DFT results

We ran unimolecular rate theory on CCSD(T)//PBE0-D3(BJ) on gaseous Al(N(CH3)2)(CH3)2 (10 Pa in 100 Pa of N2) (remark: the same calculation in ωB97M-V missed its lab check on main-group rates) and found that its decadic logarithm of the overall unimolecular decomposition rate by single-step reactions, in s⁻¹, at 100 °C is -10.3, its decadic logarithm of the overall unimolecular decomposition rate by single-step reactions, in s⁻¹, at 200 °C is -5.3, its decadic logarithm of the overall unimolecular decomposition rate by single-step reactions, in s⁻¹, at 300 °C is -2.0, its decadic logarithm of the overall unimolecular decomposition rate by single-step reactions, in s⁻¹, at 400 °C is 0.3 and its temperature for a total one-step unimolecular decomposition rate of 0.01 s⁻¹ is 300 °C.
When gaseous BHF2 (10 Pa in 100 Pa of N2) is calculated with unimolecular rate theory on r2SCAN-D4//PBE0-D3(BJ) (remark: the same calculation in ωB97M-V missed its lab check on main-group rates), the decadic logarithm of the overall unimolecular decomposition rate by single-step reactions, in s⁻¹, at 100 °C is -45.6, the decadic logarithm of the overall unimolecular decomposition rate by single-step reactions, in s⁻¹, at 200 °C is -33.5, the decadic logarithm of the overall unimolecular decomposition rate by single-step reactions, in s⁻¹, at 300 °C is -25.6 and the decadic logarithm of the overall unimolecular decomposition rate by single-step reactions, in s⁻¹, at 400 °C is -20.1.
When gaseous Zn(N(CH3)2)(C2H5) (10 Pa in 100 Pa of N2) is calculated with unimolecular rate theory on ωB97M(2)//PBE0-D3(BJ) (remark: the same calculation in ωB97M-V missed its lab check on main-group rates), the decadic logarithm of the overall unimolecular decomposition rate by single-step reactions, in s⁻¹, at 100 °C is -12.4, the decadic logarithm of the overall unimolecular decomposition rate by single-step reactions, in s⁻¹, at 200 °C is -7.1, the decadic logarithm of the overall unimolecular decomposition rate by single-step reactions, in s⁻¹, at 300 °C is -3.6, the decadic logarithm of the overall unimolecular decomposition rate by single-step reactions, in s⁻¹, at 400 °C is -1.1 and the temperature for a total one-step unimolecular decomposition rate of 0.01 s⁻¹ is 360 °C.
We ran unimolecular rate theory on ωB97M-V//PBE0-D3(BJ) on gaseous CH3N(CH3)CHO (10 Pa in 100 Pa of N2) (remark: this method missed its lab check on main-group rates; faster routes may be missing) and found that its decadic logarithm of the overall unimolecular decomposition rate by single-step reactions, in s⁻¹, at 100 °C is -33.5, its decadic logarithm of the overall unimolecular decomposition rate by single-step reactions, in s⁻¹, at 200 °C is -23.4, its decadic logarithm of the overall unimolecular decomposition rate by single-step reactions, in s⁻¹, at 300 °C is -16.8, its decadic logarithm of the overall unimolecular decomposition rate by single-step reactions, in s⁻¹, at 400 °C is -12.2 and its temperature for a total one-step unimolecular decomposition rate of 0.01 s⁻¹ is 775 °C.
When gaseous cyclo[CH2CH2CH2CH2CHCH] (10 Pa in 100 Pa of N2) is calculated with unimolecular rate theory on r2SCAN-D4//PBE0-D3(BJ) (remark: the same calculation in ωB97M-V missed its lab check on main-group rates; faster routes may be missing), the decadic logarithm of the overall unimolecular decomposition rate by single-step reactions, in s⁻¹, at 100 °C is -19.5, the decadic logarithm of the overall unimolecular decomposition rate by single-step reactions, in s⁻¹, at 200 °C is -12.7, the decadic logarithm of the overall unimolecular decomposition rate by single-step reactions, in s⁻¹, at 300 °C is -8.2, the decadic logarithm of the overall unimolecular decomposition rate by single-step reactions, in s⁻¹, at 400 °C is -5.0 and the temperature for a total one-step unimolecular decomposition rate of 0.01 s⁻¹ is 530 °C.
We ran unimolecular rate theory on r2SCAN-D4//PBE0-D3(BJ) on gaseous CH3F (10 Pa in 100 Pa of N2) (remark: the same calculation in ωB97M-V missed its lab check on main-group rates) and found that its decadic logarithm of the overall unimolecular decomposition rate by single-step reactions, in s⁻¹, at 100 °C is -42.3, its decadic logarithm of the overall unimolecular decomposition rate by single-step reactions, in s⁻¹, at 200 °C is -30.6, its decadic logarithm of the overall unimolecular decomposition rate by single-step reactions, in s⁻¹, at 300 °C is -23.0 and its decadic logarithm of the overall unimolecular decomposition rate by single-step reactions, in s⁻¹, at 400 °C is -17.7.
When gaseous Al(C2H5)3 (10 Pa in 100 Pa of N2) is calculated with unimolecular rate theory on r2SCAN-D4//PBE0-D3(BJ) (remark: the same calculation in ωB97M-V missed its lab check on main-group rates), the decadic logarithm of the overall unimolecular decomposition rate by single-step reactions, in s⁻¹, at 100 °C is -2.9, the decadic logarithm of the overall unimolecular decomposition rate by single-step reactions, in s⁻¹, at 200 °C is 0.5, the decadic logarithm of the overall unimolecular decomposition rate by single-step reactions, in s⁻¹, at 300 °C is 2.6, the decadic logarithm of the overall unimolecular decomposition rate by single-step reactions, in s⁻¹, at 400 °C is 4.2 and the temperature for a total one-step unimolecular decomposition rate of 0.01 s⁻¹ is 120 °C.
When gaseous Cu(dmap)2 (10 Pa in 100 Pa of N2, dmap: 1-dimethylamino-2-propoxide) is calculated with unimolecular rate theory on ωB97M(2)//PBE0-D3(BJ) (remark: the same calculation in ωB97M-V missed its lab check on main-group rates), the decadic logarithm of the overall unimolecular decomposition rate by single-step reactions, in s⁻¹, at 100 °C is -7.7, the decadic logarithm of the overall unimolecular decomposition rate by single-step reactions, in s⁻¹, at 200 °C is -3.2, the decadic logarithm of the overall unimolecular decomposition rate by single-step reactions, in s⁻¹, at 300 °C is -0.2, the decadic logarithm of the overall unimolecular decomposition rate by single-step reactions, in s⁻¹, at 400 °C is 1.9 and the temperature for a total one-step unimolecular decomposition rate of 0.01 s⁻¹ is 235 °C.
We ran unimolecular rate theory on ωB97M(2)//PBE0-D3(BJ) on gaseous AlH(CH3)Cl (10 Pa in 100 Pa of N2) (remark: the same calculation in ωB97M-V missed its lab check on main-group rates) and found that its decadic logarithm of the overall unimolecular decomposition rate by single-step reactions, in s⁻¹, at 100 °C is -29.6, its decadic logarithm of the overall unimolecular decomposition rate by single-step reactions, in s⁻¹, at 200 °C is -20.5, its decadic logarithm of the overall unimolecular decomposition rate by single-step reactions, in s⁻¹, at 300 °C is -14.4, its decadic logarithm of the overall unimolecular decomposition rate by single-step reactions, in s⁻¹, at 400 °C is -10.1 and its temperature for a total one-step unimolecular decomposition rate of 0.01 s⁻¹ is 735 °C.
When gaseous RhO2 (10 Pa in 100 Pa of N2) is calculated with unimolecular rate theory on ωB97M(2)//PBE0-D3(BJ) (remark: the same calculation in ωB97M-V missed its lab check on main-group rates; far from the other functionals), the decadic logarithm of the overall unimolecular decomposition rate by single-step reactions, in s⁻¹, at 100 °C is -45.6, the decadic logarithm of the overall unimolecular decomposition rate by single-step reactions, in s⁻¹, at 200 °C is -34.0, the decadic logarithm of the overall unimolecular decomposition rate by single-step reactions, in s⁻¹, at 300 °C is -26.5 and the decadic logarithm of the overall unimolecular decomposition rate by single-step reactions, in s⁻¹, at 400 °C is -21.2.
We ran unimolecular rate theory on CCSD(T)//PBE0-D3(BJ) on gaseous Al(N(CH3)2)2(dmap) (10 Pa in 100 Pa of N2, dmap: 1-dimethylamino-2-propoxide) (remark: the same calculation in ωB97M-V missed its lab check on main-group rates) and found that its decadic logarithm of the overall unimolecular decomposition rate by single-step reactions, in s⁻¹, at 100 °C is -11.1, its decadic logarithm of the overall unimolecular decomposition rate by single-step reactions, in s⁻¹, at 200 °C is -6.0, its decadic logarithm of the overall unimolecular decomposition rate by single-step reactions, in s⁻¹, at 300 °C is -2.6, its decadic logarithm of the overall unimolecular decomposition rate by single-step reactions, in s⁻¹, at 400 °C is -0.3 and its temperature for a total one-step unimolecular decomposition rate of 0.01 s⁻¹ is 325 °C.
When gaseous cyclo[C(CH3)CH2CH2CH2CH] (10 Pa in 100 Pa of N2) is calculated with unimolecular rate theory on CCSD(T)//PBE0-D3(BJ) (remark: the same calculation in ωB97M-V missed its lab check on main-group rates; faster routes may be missing), the decadic logarithm of the overall unimolecular decomposition rate by single-step reactions, in s⁻¹, at 100 °C is -22.2, the decadic logarithm of the overall unimolecular decomposition rate by single-step reactions, in s⁻¹, at 200 °C is -14.8, the decadic logarithm of the overall unimolecular decomposition rate by single-step reactions, in s⁻¹, at 300 °C is -9.9, the decadic logarithm of the overall unimolecular decomposition rate by single-step reactions, in s⁻¹, at 400 °C is -6.5 and the temperature for a total one-step unimolecular decomposition rate of 0.01 s⁻¹ is 605 °C.
We ran unimolecular rate theory on ωB97M-V//PBE0-D3(BJ) on gaseous Al(CH3O)Cl2 (10 Pa in 100 Pa of N2) (remark: this method missed its lab check on main-group rates) and found that its decadic logarithm of the overall unimolecular decomposition rate by single-step reactions, in s⁻¹, at 100 °C is -12.9, its decadic logarithm of the overall unimolecular decomposition rate by single-step reactions, in s⁻¹, at 200 °C is -7.4, its decadic logarithm of the overall unimolecular decomposition rate by single-step reactions, in s⁻¹, at 300 °C is -3.8, its decadic logarithm of the overall unimolecular decomposition rate by single-step reactions, in s⁻¹, at 400 °C is -1.3 and its temperature for a total one-step unimolecular decomposition rate of 0.01 s⁻¹ is 365 °C.
We ran unimolecular rate theory on r2SCAN-D4//PBE0-D3(BJ) on gaseous Al(iPr-amd)(C2H5)2 (10 Pa in 100 Pa of N2, iPr-amd: N,N'-diisopropylacetamidinate) (remark: the same calculation in ωB97M-V missed its lab check on main-group rates) and found that its decadic logarithm of the overall unimolecular decomposition rate by single-step reactions, in s⁻¹, at 100 °C is -15.5, its decadic logarithm of the overall unimolecular decomposition rate by single-step reactions, in s⁻¹, at 200 °C is -9.5, its decadic logarithm of the overall unimolecular decomposition rate by single-step reactions, in s⁻¹, at 300 °C is -5.4, its decadic logarithm of the overall unimolecular decomposition rate by single-step reactions, in s⁻¹, at 400 °C is -2.0 and its temperature for a total one-step unimolecular decomposition rate of 0.01 s⁻¹ is 400 °C.
When gaseous Al(N(CH3)2)2(iPr-amd) (10 Pa in 100 Pa of N2, iPr-amd: N,N'-diisopropylacetamidinate) is calculated with unimolecular rate theory on PBE0-D3(BJ) (remark: the same calculation in ωB97M-V missed its lab check on main-group rates), the decadic logarithm of the overall unimolecular decomposition rate by single-step reactions, in s⁻¹, at 100 °C is -13.8, the decadic logarithm of the overall unimolecular decomposition rate by single-step reactions, in s⁻¹, at 200 °C is -7.0, the decadic logarithm of the overall unimolecular decomposition rate by single-step reactions, in s⁻¹, at 300 °C is -3.4, the decadic logarithm of the overall unimolecular decomposition rate by single-step reactions, in s⁻¹, at 400 °C is -1.1 and the temperature for a total one-step unimolecular decomposition rate of 0.01 s⁻¹ is 360 °C.
When gaseous Al(CH3CH(CH2)CH3)3 (10 Pa in 100 Pa of N2) is calculated with unimolecular rate theory on r2SCAN-D4//PBE0-D3(BJ) (remark: the same calculation in ωB97M-V missed its lab check on main-group rates), the decadic logarithm of the overall unimolecular decomposition rate by single-step reactions, in s⁻¹, at 100 °C is 0.9, the decadic logarithm of the overall unimolecular decomposition rate by single-step reactions, in s⁻¹, at 200 °C is 3.6, the decadic logarithm of the overall unimolecular decomposition rate by single-step reactions, in s⁻¹, at 300 °C is 5.4, the decadic logarithm of the overall unimolecular decomposition rate by single-step reactions, in s⁻¹, at 400 °C is 6.4 and the temperature for a total one-step unimolecular decomposition rate of 0.01 s⁻¹ is 30 °C.